Computed values

| Crystal | Symmetry | Case | Functional | Result |
|---|---|---|---|---|
| Mg2SeTe | R3m | -3.6% biaxial strain in the (0001) plane, other dimensions held | PET-OMat-S (machine-learned potential) | E_strain 23.30 meV per atom; avg. in-plane stress (+ = tension) -3.635 GPa |
| tetragonal Ga₂NAs | P-4m2 | shear strain of +3% between the [110] and [001] directions | PBEsol | E_strain 3.019 meV per atom; τ_shear 1.976 GPa |
| rhombohedral In₃Ga₂AsSb₄ | R3m | -0.75% axial strain in the [0001] direction | LDA | E_strain 0.440 meV per atom; applied uniaxial stress (σ > 0 for tension) -0.638 GPa |
| cubic InB₃N₄ | P-43m | under biaxial strain of -1% in the (111) plane | SCAN | E_strain 2.833 meV per atom; avg. in-plane stress (+ = tension) -5.366 GPa |
| wolframite InTaO4 | P2/c | +1% uniaxial strain along [010] | r²SCAN+SOC | E_strain 0.634 meV per atom; applied uniaxial stress (σ > 0 for tension) 1.680 GPa |
| rhombohedral Mg₂Zn₃SSe₄ | R3m | +1.6% (10-10) biaxial strain, out-of-plane dimension fixed | PET-OMat-S (machine-learned potential) | E_strain 4.659 meV per atom; avg. in-plane stress (+ = tension) 1.857 GPa |
| orthorhombic Y₂Fe₄Si₃Ge | Amm2 | +2.4% (001) biaxial strain, out-of-plane dimension fixed | PET-OMat-S (machine-learned potential) | E_strain 15.66 meV per atom; avg. in-plane stress (+ = tension) 6.499 GPa |
| IrAsTe | Pmn21 | -2% biaxial strain in the (100) plane | LDA | E_strain 14.77 meV per atom; avg. in-plane stress (+ = tension) -6.086 GPa |
| tetragonal lead titanate | P4mm | under biaxial strain of +3% in the (110) plane | SCAN+rVV10 | E_strain 13.16 meV per atom; avg. in-plane stress (+ = tension) 5.730 GPa |
| cubic TaCu₂In | Fm-3m | under biaxial strain of +3% in the (110) plane | PET-OMat-S (machine-learned potential) | E_strain 16.57 meV per atom; avg. in-plane stress (+ = tension) 5.319 GPa |
| orthorhombic BaSr₅Si₂O₁₀ | Fmm2 | under biaxial strain of -2.4% in the (001) plane | rigid-ion Morse (force field) | E_strain 7.610 meV per atom; avg. in-plane stress (+ = tension) -3.283 GPa |
| orthorhombic KNbO₃ (potassium niobate) | Amm2 | under biaxial strain of +0.8% in the (010) plane | r2SCAN | E_strain 1.721 meV per atom; avg. in-plane stress (+ = tension) 2.606 GPa |
| zinc-blende magnesium telluride | - | shear strain of +2.25% between the [001] and [110] directions | PBEsol | E_strain 0.865 meV per atom; τ_shear 0.370 GPa |
| monoclinic InGa₂Al₃As₄Sb₂ | Cm | uniaxial [100] strain of +3%, laterally clamped | PET-OMAD-S (machine-learned potential) | E_strain 7.000 meV per atom; applied uniaxial stress (σ > 0 for tension) 2.872 GPa |
| rhombohedral KYS₂ | R-3m | under biaxial strain of +1% in the (11-20) plane | r²SCAN+D3(BJ)-ATM | E_strain 1.612 meV per atom; avg. in-plane stress (+ = tension) 0.997 GPa |
| tetragonal MnCoZn₄ | P4/mmm | -2% axial strain in the [100] direction | PET-OMat-S (machine-learned potential) | E_strain 1.314 meV per atom; applied uniaxial stress (σ > 0 for tension) -1.694 GPa |